Calculated properties

clean TiN(100), reaction [CH3O3S]* + Ru(tmm)(CO)3 → [CH3O3S]Ru(tmm)(CO)2* + CO (Ru(tmm)(CO)3 = tricarbonyl(trimethylenemethane)ruthenium) at a full inhibitor layer of methanesulfonic acid (bound by MeSO3H → CH3SO3* + ½ H2; 5.6 per nm²), supercell area 1.78 nm², p_gas = 10 Pa by transition-state theory on r2SCAN+rVV10 (remark: not checked against measurements; with estimated vibrations) -> log10 of the backward rate constant (s⁻¹) at 250 °C 8.0, E_A (Arrhenius) for volatile product desorption at 250 °C 0.18 eV, log10 of the product desorption prefactor in s⁻¹ (250 °C) 14.0, log10 of the desorption rate constant of the gaseous product in s⁻¹ at 250 °C 12.3, base-10 logarithm of the reactive sticking coefficient, 250 °C -20.8